- AgCu3Ga2 in P3m1: PET-OMat-S (machine-learned potential) shear modulus (Hill average) 21.22 GPa, Young's modulus (Hill average) 59.35 GPa, elastic constant C11 127.0 GPa, elastic constant C12 96.36 GPa, elastic constant C13 68.35 GPa, elastic constant C33 157.6 GPa
- TiNb$_3$C$_2$P$_2$ in P3m1, No. 156: MACE-MPA-0 (machine-learned potential) shear modulus (Hill average) 129.9 GPa, Young's modulus (Hill average) 328.1 GPa, elastic constant C11 372.4 GPa, elastic constant C12 128.1 GPa, elastic constant C13 176.3 GPa, elastic constant C33 377.4 GPa
- CuCNTe in R3m, No. 160: PET-OMAD-S (machine-learned potential) shear modulus (Hill average) 12.98 GPa, Young's modulus (Hill average) 35.28 GPa, elastic constant C11 51.22 GPa, elastic constant C12 28.08 GPa, elastic constant C13 24.78 GPa, elastic constant C33 152.2 GPa
- Cs$_5$F$_4$Cl in C2/m, No. 12: GGA-PBEsol shear modulus (Hill average) 8.54 GPa, Young's modulus (Hill average) 22.25 GPa, Poisson's ratio (Hill average) 0.302, longitudinal speed of sound in a polycrystal 2.611 km/s, transverse speed of sound in a polycrystal 1.389 km/s
- intermetallic CaZnBi in I4/mmm, No. 139: PET-OMAD-S (machine-learned potential) shear modulus (Hill average) 7.83 GPa, Young's modulus (Hill average) 22.13 GPa, elastic constant C11 52.55 GPa, elastic constant C12 49.48 GPa, elastic constant C13 25.05 GPa, elastic constant C33 76.79 GPa
- intermetallic Ca$_3$Pd$_2$ in Immm, No. 71: PET-OMAD-S (machine-learned potential) shear modulus (Hill average) 16.43 GPa, Young's modulus (Hill average) 43.89 GPa, Poisson's ratio (Hill average) 0.336, longitudinal speed of sound in a polycrystal 3.844 km/s, transverse speed of sound in a polycrystal 1.911 km/s, elastic Debye temperature 219.6 K
- intermetallic WTaAl$_6$ in C2/m, No. 12: PET-OMAD-S (machine-learned potential) shear modulus (Hill average) 74.06 GPa, Young's modulus (Hill average) 188.2 GPa, Poisson's ratio (Hill average) 0.270, longitudinal speed of sound in a polycrystal 5.715 km/s, transverse speed of sound in a polycrystal 3.206 km/s, elastic Debye temperature 429.1 K
- intermetallic Co$_2$RhNi$_3$Zn$_6$ in Immm, No. 71: MACE-MPA-0 (machine-learned potential) shear modulus (Hill average) 50.36 GPa, Young's modulus (Hill average) 135.7 GPa, highest zone-centre vibration of the computed cell 245.9 cm⁻¹, energy of mixing from RhNiZn2 and CoNiZn2 in the Fm-3m structure 3.488 meV/atom, Poisson's ratio (Hill average) 0.347, longitudinal speed of sound in a polycrystal 4.956 km/s
- LaAgMoWO$_8$ in I$\bar{4}$, No. 82: PET-OMAD-S (machine-learned potential) shear modulus (Hill average) 18.97 GPa, Young's modulus (Hill average) 52.52 GPa, elastic constant C11 103.8 GPa, elastic constant C12 52.35 GPa, elastic constant C13 65.09 GPa, elastic constant C33 112.0 GPa
- RbLi2AsBr6 in R-3, rhombohedral: PET-OMAD-S (machine-learned potential) shear modulus (Hill average) 7.00 GPa, Young's modulus (Hill average) 17.84 GPa, elastic constant C11 30.30 GPa, elastic constant C12 9.40 GPa, elastic constant C13 5.87 GPa, elastic constant C33 19.38 GPa
- Hf4AlSnC2 in P-6m2: PET-OMAD-S (machine-learned potential) shear modulus (Hill average) 86.22 GPa, Young's modulus (Hill average) 212.1 GPa, elastic constant C11 245.3 GPa, elastic constant C12 74.01 GPa, elastic constant C13 75.65 GPa, elastic constant C33 237.4 GPa
- SrGeTa$_2$O$_8$ in C2/m, No. 12: GGA-PBEsol shear modulus (Hill average) 30.13 GPa, Young's modulus (Hill average) 75.35 GPa, Poisson's ratio (Hill average) 0.250, longitudinal speed of sound in a polycrystal 3.886 km/s, transverse speed of sound in a polycrystal 2.243 km/s
- intermetallic BaPtAuIn in R3m, No. 160: SevenNet-l3i5 (machine-learned potential) shear modulus (Hill average) 17.00 GPa, Young's modulus (Hill average) 46.09 GPa, elastic constant C11 93.62 GPa, elastic constant C12 58.56 GPa, elastic constant C13 30.20 GPa, elastic constant C33 69.97 GPa
- ordered Mn$_3$Al$_{0.5}$Ga$_{0.5}$N in Fm$\bar{3}$m, No. 225: HSE (remark: doubtful) shear modulus (Hill average) 62.13 GPa, Young's modulus (Hill average) 71.62 GPa, elastic constant C11 88.25 GPa, elastic constant C12 -24.74 GPa, elastic constant C44 66.20 GPa, Poisson's ratio (Hill average) -0.424
- MgSbS$_2$Cl in C2/m, No. 12: PET-OMAD-S (machine-learned potential) shear modulus (Hill average) 23.63 GPa, Young's modulus (Hill average) 58.15 GPa, highest zone-centre vibration of the computed cell 349.4 cm⁻¹, Poisson's ratio (Hill average) 0.230, longitudinal speed of sound in a polycrystal 4.252 km/s, transverse speed of sound in a polycrystal 2.516 km/s
- intermetallic MgCo$_2$Al$_3$ in P4/mmm, No. 123: MACE-MPA-0 (machine-learned potential) shear modulus (Hill average) 59.76 GPa, Young's modulus (Hill average) 151.0 GPa, elastic constant C11 201.6 GPa, elastic constant C12 69.00 GPa, elastic constant C13 71.94 GPa, elastic constant C33 141.5 GPa
- InPbO3 in P-31m: MACE-MPA-0 (machine-learned potential) shear modulus (Hill average) 23.51 GPa, Young's modulus (Hill average) 60.72 GPa, elastic constant C11 120.2 GPa, elastic constant C12 41.73 GPa, elastic constant C13 20.87 GPa, elastic constant C33 61.12 GPa
- TlInPd2F6 in Fm-3m: SevenNet-0 (machine-learned potential) shear modulus (Hill average) 9.65 GPa, Young's modulus (Hill average) 27.56 GPa, highest zone-centre vibration of the computed cell 266.8 cm⁻¹, energy of mixing from TlPdF3 and InPdF3 in the Pm-3m structure -4.527 meV/atom, Poisson's ratio (Hill average) 0.428, longitudinal speed of sound in a polycrystal 3.394 km/s
- Ti2Au in I4/mmm: PET-OMat-S (machine-learned potential) shear modulus (Hill average) 50.92 GPa, Young's modulus (Hill average) 134.8 GPa, elastic constant C11 188.5 GPa, elastic constant C12 70.03 GPa, elastic constant C13 117.3 GPa, elastic constant C33 171.2 GPa
- TiPtSi (titanium platinum silicide) in P$\bar{6}$2m, No. 189: GGA-PBEsol shear modulus (Hill average) 101.0 GPa, Young's modulus (Hill average) 260.4 GPa, energy relative to the Pnma structure 46.97 meV/atom, Poisson's ratio (Hill average) 0.288, longitudinal speed of sound in a polycrystal 5.752 km/s, transverse speed of sound in a polycrystal 3.136 km/s
- CaMgTl$_2$Br$_5$Cl in P1, No. 1: GGA-PBEsol shear modulus (Hill average) 7.40 GPa, Young's modulus (Hill average) 19.81 GPa, highest zone-centre vibration of the computed cell 271.6 cm⁻¹, energy of mixing from CaMgTl2Cl6 and CaMgTl2Br6 in the R-3 structure 0.067 meV/atom, Poisson's ratio (Hill average) 0.338, longitudinal speed of sound in a polycrystal 2.460 km/s
- HfS$_2$Br$_2$ in P$\bar{1}$, No. 2: PET-MAD-S 1.6+D3(BJ) (machine-learned potential) shear modulus (Hill average) 13.21 GPa, Young's modulus (Hill average) 33.00 GPa, Poisson's ratio (Hill average) 0.249
- CdSnO$_3$ (cadmium tin oxide) in P2$_1$/m, No. 11: MACE-MPA-0 (machine-learned potential) shear modulus (Hill average) 27.62 GPa, Young's modulus (Hill average) 75.58 GPa, Poisson's ratio (Hill average) 0.368, longitudinal speed of sound in a polycrystal 4.726 km/s, transverse speed of sound in a polycrystal 2.158 km/s, elastic Debye temperature 289.6 K; vs experiment: CdSnO3 (perovskite structure, Pnma): longitudinal speed of sound 6.33 km/s (polycrystal), transverse speed of sound 3.38 km/s (polycrystal)
- ordered PbS$_{0.2}$Se$_{0.8}$ in C2/m, No. 12: GGA-PBEsol shear modulus (Hill average) 30.62 GPa, Young's modulus (Hill average) 77.45 GPa, Poisson's ratio (Hill average) 0.265, longitudinal speed of sound in a polycrystal 3.405 km/s, transverse speed of sound in a polycrystal 1.926 km/s
- Ta$_2$WMo$_2$C$_5$ (tantalum tungsten molybdenum carbide) in P3m1, No. 156: GGA-PBEsol shear modulus (Hill average) 212.4 GPa, Young's modulus (Hill average) 530.5 GPa, elastic constant C11 603.5 GPa, elastic constant C12 226.8 GPa, elastic constant C13 165.3 GPa, elastic constant C33 865.8 GPa
- La$_2$Au$_4$ZnGaIn$_2$ in C222, No. 21: MACE-MPA-0 (machine-learned potential) shear modulus (Hill average) 13.75 GPa, Young's modulus (Hill average) 38.89 GPa, Poisson's ratio (Hill average) 0.414, longitudinal speed of sound in a polycrystal 3.018 km/s, transverse speed of sound in a polycrystal 1.153 km/s, elastic Debye temperature 137.0 K
- intermetallic NiAu$_5$Sn$_6$ in R$\bar{3}$, No. 148: PET-OMat-S (machine-learned potential) shear modulus (Hill average) 16.32 GPa, Young's modulus (Hill average) 45.73 GPa, highest zone-centre vibration of the computed cell 190.8 cm⁻¹, energy of mixing from AuSn and NiSn in the P63/mmc structure 21.50 meV/atom, Poisson's ratio (Hill average) 0.401, longitudinal speed of sound in a polycrystal 3.038 km/s
- PbSn$_4$S$_5$ (lead tin sulfide) in C2/m, No. 12: GGA-PBEsol shear modulus (Hill average) 33.26 GPa, Young's modulus (Hill average) 84.32 GPa, Poisson's ratio (Hill average) 0.268, longitudinal speed of sound in a polycrystal 4.245 km/s, transverse speed of sound in a polycrystal 2.392 km/s, elastic Debye temperature 274.4 K
- CaGa$_2$As$_2$ (calcium gallium arsenide) in R$\bar{3}$m, No. 166: PET-OMAD-S (machine-learned potential) shear modulus (Hill average) 37.60 GPa, Young's modulus (Hill average) 92.66 GPa, elastic constant C11 119.0 GPa, elastic constant C12 28.24 GPa, elastic constant C13 31.81 GPa, elastic constant C33 98.61 GPa
- Y$_2$TiAlC (yttrium titanium aluminum carbide) in P4/mmm, No. 123: PET-OMAD-S (machine-learned potential) shear modulus (Hill average) 69.46 GPa, Young's modulus (Hill average) 167.8 GPa, highest zone-centre vibration of the computed cell 453.0 cm⁻¹, Poisson's ratio (Hill average) 0.208, longitudinal speed of sound in a polycrystal 6.493 km/s, transverse speed of sound in a polycrystal 3.945 km/s
- Hg2Zn2Se3S in C2: Stillinger-Weber (force field) shear modulus (Hill average) 24.73 GPa, Young's modulus (Hill average) 65.75 GPa, highest zone-centre vibration of the computed cell 416.7 cm⁻¹, energy of mixing from HgZnS2 and HgZnSe2 in the I-42d structure 3.096 meV/atom, Poisson's ratio (Hill average) 0.330, longitudinal speed of sound in a polycrystal 3.792 km/s
- Li$_2$PbSSe$_2$ in Cmc2$_1$, No. 36: GGA-PBEsol shear modulus (Hill average) 8.90 GPa, Young's modulus (Hill average) 24.10 GPa, Poisson's ratio (Hill average) 0.354, longitudinal speed of sound in a polycrystal 2.939 km/s, transverse speed of sound in a polycrystal 1.397 km/s